Calculated properties

Calculations on VP2 (I4/mcm) with DFT-r2SCAN yield a shortest P–P bond length of 2.18 Å and a minimum V–P interatomic distance of 2.52 Å.
Calculations on Mg6Sb5 (R-3c) with r²SCAN+rVV10 yield a shortest Sb–Sb bond length of 2.83 Å and a minimum Mg–Sb interatomic distance of 2.84 Å.
With r²SCAN+rVV10, we obtain for CuAlAt4 (I-4) a minimum Al–At interatomic distance of 2.67 Å and a minimum Cu–At interatomic distance of 2.69 Å.
With r²SCAN+U, we obtain for CaLaMo2O8 (I-4) a minimum Mo–O interatomic distance of 1.78 Å, a minimum La–O interatomic distance of 2.44 Å and a minimum Ca–O interatomic distance of 2.48 Å.
With DFT-r2SCAN, we obtain for WPtAu (P4/nmm) a minimum W–Pt interatomic distance of 2.71 Å and a shortest Au–Au bond length of 2.79 Å.
With DFT-r2SCAN, we obtain for ScZr3 (Imm2) a minimum Sc–Zr interatomic distance of 3.17 Å and a shortest Zr–Zr bond length of 3.17 Å.
With r²SCAN+rVV10, we obtain for BaSr2Zn2Ge2 (R-3m) a minimum Zn–Ge interatomic distance of 2.51 Å, a minimum Sr–Ge interatomic distance of 3.30 Å and a minimum Ba–Zn interatomic distance of 3.52 Å.
With DFT-r2SCAN, we obtain for BaFeOsP2 (I-4m2) a minimum Fe–P interatomic distance of 2.31 Å, a minimum Os–P interatomic distance of 2.31 Å and a minimum Ba–P interatomic distance of 3.37 Å.